{"formula": "wurtzite AlN", "sg": "P63mc", "case": "Mg on Al's site next to interstitial H, charge +1, spin 1/2, about Cs symmetry", "xc": "PBEsol on HSE06 geometries", "net spin on all the Al atoms [electrons]": 0.02, "net spin on all the H atoms [electrons]": 0.00, "net spin on all the Mg atoms [electrons]": 0.02, "net spin on all the N atoms [electrons]": 0.96}
{"formula": "α-Al2O3", "sg": "R-3c", "case": "interstitial Rh, charge 0, spin 1/2, about C1 symmetry", "xc": "HSE06", "net spin on all the Al atoms [electrons]": -0.02, "net spin on all the O atoms [electrons]": 0.21, "net spin on all the Rh atoms [electrons]": 0.81}